Compound	Space group	Case	Method	Remark	Result
ordered TaGa₀.₇₅Al₀.₂₅	Pmm2	+1.5% axial strain along [001] at fixed cross-section	MACE-MPA-0 (machine-learned potential)	-	energy relative to the unstrained cell 3.380 meV/atom; uniaxial stress, positive in tension 4.294 GPa
ordered Cs₂CaCl₂I₀.₅Br₁.₅	Amm2	-1% uniaxial strain parallel to [010]	DFT (r2SCAN)	-	energy relative to the unstrained cell 0.451 meV/atom; uniaxial stress, positive in tension -0.320 GPa
Pd-Au compound PdAu	R-3m	ε_biax = -1.5% in the (11-20) plane	PET-OMAD-S (machine-learned potential)	-	energy relative to the unstrained cell 4.731 meV/atom; mean in-plane stress, positive in tension -3.211 GPa
zirconium selenide ZrSe₃	-	2D sheet, isotropic in-plane strain of +1.2%	DFT-PBEsol	-	energy relative to the unstrained cell 2.437 meV/atom; mean in-plane stress, positive in tension 1.338 N/m
TlSe-type In₀.₅Ga₀.₅Se	-	+2.4% axial strain along [110] at fixed cross-section	PET-OMAD-S (machine-learned potential)	-	energy relative to the unstrained cell 1.760 meV/atom; uniaxial stress, positive in tension 0.912 GPa
ZnCdHg3S2Te3	Pm	+0.5% biaxial strain in the (001) plane	MACE-MPA-0 (machine-learned potential)	-	energy relative to the unstrained cell 0.369 meV/atom; mean in-plane stress, positive in tension 0.375 GPa
In-Ag-Au-Sn compound In₂AgAu₃Sn₃	P3m1	[11-20]–[0001] shear strain: +4.5%	hybrid DFT (HSE06)	-	energy relative to the unstrained cell 2.286 meV/atom; shear stress 0.797 GPa
PbO2	I41/amd	+2% biaxial strain in the (100) plane	hybrid DFT (HSE06)	-	energy relative to the unstrained cell 7.980 meV/atom; mean in-plane stress, positive in tension 3.864 GPa
Fe2Si	P-3m1	-0.5% biaxial strain in the (0001) plane	DFT-PBEsol	-	energy relative to the unstrained cell 0.977 meV/atom; mean in-plane stress, positive in tension -2.804 GPa
Ti-Co-Ni-Al compound Ti₂Co₅NiAl₄	I4/mmm	+0.5% uniaxial strain parallel to [001]	SevenNet-0 (machine-learned potential)	-	energy relative to the unstrained cell 0.107 meV/atom; uniaxial stress, positive in tension 0.547 GPa
FeCoB2	Amm2	+3% biaxial strain in the (100) plane, other dimensions held	DFT-PBEsol	doubtful	energy relative to the unstrained cell 25.68 meV/atom
Ti-Nb-W-Al compound TiNb₃W₃Al	R3	-0.75% uniaxial strain parallel to [11-20]	MACE-MPA-0 (machine-learned potential)	-	energy relative to the unstrained cell 0.458 meV/atom; uniaxial stress, positive in tension -1.159 GPa
ordered Ge₀.₅Sn₀.₅Te	P4/mmm	[001]–[110] shear strain: +3%	DFT-PBEsol	-	energy relative to the unstrained cell 1.727 meV/atom; shear stress 0.658 GPa
ordered BiOCl₀.₅Br₀.₅	-	2D sheet, isotropic in-plane strain of +1%	DFT (LDA)	-	energy relative to the unstrained cell 2.053 meV/atom; mean in-plane stress, positive in tension 1.289 N/m
cadmium arsenide CdAs₂	I4₁22	ε_biax = +1.6% in the (100) plane	DFT (r2SCAN)	-	energy relative to the unstrained cell 2.130 meV/atom; mean in-plane stress, positive in tension 0.904 GPa
SrPbGe₂O₆	Fm-3m	-0.75% uniaxial strain parallel to [111]	DFT (LDA)	-	energy relative to the unstrained cell 0.730 meV/atom; uniaxial stress, positive in tension -2.875 GPa